First-principles data

Formula; Symmetry; Method; Formation enthalpy [eV/atom]; expt.
rhombohedral CaHgO2 (calcium mercury oxide); No. 166; r2SCAN+rVV10; -1.96; -
tetragonal SrPd2P2 (strontium palladium phosphide); No. 139; GGA-PBE; -0.84; -
orthorhombic Sn2TeO7; No. 18; r2SCAN+rVV10; -1.54; -
monoclinic Tl5P3O10; No. 5; r2SCAN+rVV10; -1.85; -
tetragonal LaCuAs2 (lanthanum copper arsenide); No. 129; GGA-PBEsol; -0.89; -
hexagonal WNa3O4I; No. 186; r²SCAN; -2.12; -
tetragonal DyNi2Ge2 (dysprosium nickel germanide); No. 139; r²SCAN; -0.72; -
tetragonal LaCuGaGe2 (lanthanum copper gallium germanide); No. 107; LDA; -0.55; -
corderoite (Hg3S2Cl2); No. 199; r²SCAN; -0.54; -
Mg3Ir8Tl4Sn3; P4/mmm; r²SCAN; -0.14; -
tetragonal NaTl2YCl6 (sodium thallium yttrium chloride); No. 87; r2SCAN+rVV10; -2.02; -
hexagonal gadolinium oxybromide (GdOBr); No. 187; r²SCAN; -2.95; -
monoclinic Lu-Ir compound Lu5Ir2; No. 15; r²SCAN; -0.75; -
LiAlSi2O6; C2/c; r²SCAN; -3.03; formation enthalpy = -730.1 kcal/mol (α spodumene, 298 K)
tetragonal potassium hexabromoplatinate (K2PtBr6); No. 128; r2SCAN+rVV10; -1.15; K2PtBr6 (Fm-3m): formation enthalpy = -1040 kJ/mol, or -1.198 eV/atom (single crystal, 298 K)
hexagonal Pt-Pb compound PtPb3; No. 193; r²SCAN; -0.14; -
RbPd2; Fd-3m; r2SCAN+rVV10; 0.07; -
hexagonal Pt3GaTe2 (platinum gallium telluride); No. 194; r²SCAN; -0.35; -
rhombohedral BaSrO2 (barium strontium oxide); No. 166; r²SCAN; -2.85; -
tetragonal Y5Ni2Sb (yttrium nickel antimonide); No. 140; r²SCAN; -0.56; -
KLiO; P4/nmm; HSE06+D3; -1.63; -
rhombohedral CaPbB2O6; No. 148; r2SCAN+rVV10; -2.40; -
kyawthuite (bismuth antimonate); No. 15; optB86b-vdW; -1.49; -
cubic Cs2Mg2S3O12; No. 198; r²SCAN; -2.11; -
rhombohedral Ba-Zn compound BaZn; No. 166; optB86b-vdW; -0.20; -
monoclinic ZrPbSi2O8; No. 12; r2SCAN+rVV10; -2.71; -
tetragonal Ba-Y-Pb compound BaYPb; No. 129; GGA-PBE; -0.49; -
tetragonal Y2Ba3O5Se; No. 123; r²SCAN; -3.19; -
tetragonal Ni2TlP2 (nickel thallium phosphide); No. 139; r²SCAN; -0.28; -
hexagonal Sr-Co-Al compound SrCo2Al9; No. 191; r²SCAN; -0.40; -
AcPt3Ge2; P6/mmm; GGA-PBE; -0.69; -
tetragonal LaMg2Si2 (lanthanum magnesium silicide); No. 123; r²SCAN; -0.53; -